Computed values

rev-vdW-DF2//r²SCAN+rVV10 run on a-Si3N4 with 4.3 NH2/nm² and 4.3 NH/nm², reaction [C5HF6O2]* + HfCp(NMe2)3 → NMe2* + [C5HF6O2]Hf(C5H5)(NMe2)2 (HfCp(NMe2)3 = (cyclopentadienyl)tris(dimethylamido)hafnium) at a full inhibitor layer of hexafluoroacetylacetone (enol) (bound by Hhfac + NH2* → C5HO2F6* + NH3; 1.7 per nm²), slab cell with a surface area of 1.16 nm² (remark: not checked against measurements; a higher saddle may lie on the way; its edge-sharing tetrahedra may be unusually reactive; one patch of a glass that a learned potential made; the slab has a lower form) finished: transition-state energy (relative to the separated reactants) = 2.46 eV, activation barrier (from the adsorbed state) = 3.04 eV
optB88-vdW//rev-vdW-DF2 run on O-precovered Ru(0001) (9.8 O per nm²) with adsorbed CH3C(C)CH, lateral cell area: 1.02 nm² (remark: the same calculation in rev-vdW-DF2 missed its lab check on clean surfaces) finished: formation energy (against CH4(g) and H2(g)) = 3.97 eV, change in adsorption energy from the clean surface (positive if weaker) = 0.96 eV
PBEsol ΔSCF on r²SCAN geometries run on monoclinic HfO2 (P21/c, monoclinic), S atom occupying an O lattice site, charge +2, on the O site with 3 Hf at 2.04 to 2.14 Å, atom: O with 1 S at 1.72 Å and 3 Hf at 2.15 to 2.27 Å, 1.7 Å from the defect (remark: such values missed their lab check) finished: core-level O 1s binding-energy shift (relative to the same site in the perfect crystal) = 2.40 eV, core-level O 1s binding-energy shift (relative to the mean over O's sites in the perfect crystal) = 2.16 eV
r²SCAN+rVV10 run on a-AlN, reaction Al-N + NH3 → Al-NH2 + H-N of one molecule with one Al-N bond, at one 1.86 Å bond picked for a low transition state, with the attacked Al bonded to 4 N, and the leaving N to 4 Al at angles of 86°, 107° and 162° to the bond, at the transition state (remark: a learned potential made the glass; other bonds change too; the attacked bond doesn't fully break) finished: Bader charge of the attacked Al = 2.41 e, Bader charge of the leaving N = -2.29 e, Bader charge of the molecule's N = -1.59 e, Bader charge of the transferred H = 0.49 e
r²SCAN+rVV10 run on wurtzite ZnO with substitutional Li on 8.33% of cations, charge-compensated by O vacancies on 4.17% of the O sublattice, single-domain, fully relaxed Zn44Li4O46 supercell, one special quasi-random structure (remark: not checked against measurements) finished: elastic constant C11 = 176 GPa, elastic constant C12 = 109 GPa, elastic constant C13 = 97 GPa, elastic constant C33 = 186 GPa, elastic constant C44 = 31 GPa
r²SCAN with HSE06 band edges run on cubic BAs (F-43m, cubic), Si atom occupying a B lattice site (remark: a further charge may be stable; this method missed its lab check) finished: highest stable charge = 1 e, lowest stable charge = 0.00 e
r²SCAN-D4//ωB97X-D3(BJ) run on gas-phase oxidative addition WCp2 + HCl → WHCp2Cl (remark: the same calculation in ωB97M-V missed its lab check on transition metals' reaction enthalpies; strong spin-orbit coupling is left out) finished: reaction enthalpy at 298 K = -224.0 kJ/mol
HSE06 run on wurtzite ZnO (P63mc), Sn on Zn's site, charge +1, spin 1/2, about C3v symmetry, nucleus: Zn with 4 O at 1.94 to 2.05 Å, 3.29 Å from the atom with the most spin, mean of 3 alike (remark: probably depends on the cell's size) finished: quadrupole coupling eQVzz/h of ⁶⁷Zn = 17.9 MHz, field-gradient asymmetry η = 0.37, net spin on the atom (in its Voronoi cell) = 0.010 electrons, net s spin on the atom (in its PAW sphere) = 0.004 electrons, net p spin on the atom (in its PAW sphere) = 0.001 electrons
ωB97M-V//ωB97X-D3(BJ) run on the gas-phase dissociation IrBr(CO)3⁺ → IrBr(CO)2 + CO⁺ (remark: not checked against measurements) finished: dissociation energy at 0 K = 6.92 eV
r²SCAN+rVV10 run on antipolar orthorhombic (Pbca) Hf0.5Zr0.5O2, clamped to the polar phase's (001) plane at 0% biaxial strain, in its own lowest orientation, one quasi-random Hf16Zr16O64 cell (remark: not checked against measurements) finished: shortest edge of the pseudocubic cell = 5.017 Å, middle edge of the pseudocubic cell = 5.040 Å, longest edge of the pseudocubic cell = 5.250 Å
HSE06 ΔSCF on r²SCAN geometries run on underdense amorphous InGaZnO4 of density 4.75 g/cm³, Ga atom (neighbours O at 1.82, 1.84, 1.87 and 1.88 Å; nearest metal Zn at 2.81 Å), defect-free, melt-quenched sample 4 (remark: not checked against measurements; a learned potential made the glass) finished: core-level Ga 2p binding-energy shift (relative to its element's mean in the defect-free film) = -0.09 eV
B2GP-PLYP-D3(BJ)//ωB97X-D3(BJ) run on dissociative electron attachment to gas-phase SrI2 yielding SrI⁻ + I (remark: not checked against measurements) finished: thermochemical threshold energy at 0 K = 2.34 eV